First-principles data

We ran r2SCAN on Ta4AuSiC2 (P-6m2) and found that its heat of formation is -0.54 eV/atom.

When SrMgPdSnGe (C2221) is calculated with PET-OMat-S (machine-learned potential), the heat of formation is -0.57 eV/atom.

When NaAu2AlF6 (R-3) is calculated with r2SCAN, the heat of formation is -2.26 eV/atom.

When Cu2Ag (P-3m1) is calculated with PBEsol+D3, the heat of formation is 0.04 eV/atom.

We ran PBEsol on SrTa2O6 (P4/mmm) and found that its heat of formation is -3.10 eV/atom.

When TiV2SiC4 (Pmm2) is calculated with AM05, the heat of formation is 0.09 eV/atom.

Experimentally, TaC (Fm-3m) has a formation enthalpy of -34 kcal/mol, or -0.737 eV/atom (298 K). When TaC (P-62m) is calculated with r2SCAN, the heat of formation is -0.23 eV/atom.

When W3Mo3Al2C4 (P-3m1) is calculated with HSE06, the heat of formation is 0.06 eV/atom.

When Zn5Hg2S6Se (Imm2) is calculated with HSE06, the heat of formation is -0.74 eV/atom.

When Sn3Si5Ge8 (R3m) is calculated with r2SCAN, the heat of formation is 0.08 eV/atom.

When Ga2Al2BAs5 (R3m) is calculated with PBEsol+D3(BJ) (remark: doubtful: it includes the strain energy of another functional's geometry), the heat of formation is -0.12 eV/atom.

When TiWTaC3 (P3m1) is calculated with SevenNet-l3i5 (machine-learned potential), the heat of formation is -0.51 eV/atom.

When Y3Ir2Pd (P4/mmm) is calculated with MACE-MPA-0 (machine-learned potential), the heat of formation is -0.84 eV/atom.

When SbNbO4 (I41/a) is calculated with LDA (remark: doubtful: it includes the strain energy of another functional's geometry), the heat of formation is -2.35 eV/atom.

Experiment gives ZnSiP2 (I-42d) a formation enthalpy of -123.9 kJ/mol. We ran PET-MAD-S 1.6 (machine-learned potential) on ZnSiP2 (P-4m2) and found that its heat of formation is -0.37 eV/atom.

We ran HSE06 on BaMgAg2V2O8 (P-3) and found that its heat of formation is -2.22 eV/atom.